Ca3 Ga2 P4 (Pnnm) was studied in r2SCAN, where its energy of formation equals -1.05 eV/atom.
Within r2SCAN, Ag1 Lu1 Ni1 (Cmcm) is found to have an energy of formation of -0.36 eV/atom.
Cu5 Ga1 Se8 Si2 (P1) was studied in r2SCANh, where its energy of formation equals -0.44 eV/atom.
Si1 Ti2 (P-62m) was studied in r2SCAN, where its energy of formation equals -0.71 eV/atom.
Hf5 N10 Sc2 Ti2 (Cmcm) was studied in r2SCAN, where its energy of formation equals -1.99 eV/atom.
Within r2SCAN, N5 Ru2 Zr8 (P4/mmm) is found to have an energy of formation of -1.49 eV/atom.
C4 Ce1 Th3 (P4/mmm) was studied in r2SCAN+rVV10, where its energy of formation equals -0.37 eV/atom.
Al8 Cs1 Li1 Pt4 (R-3m) was studied in r2SCAN, where its energy of formation equals -0.83 eV/atom.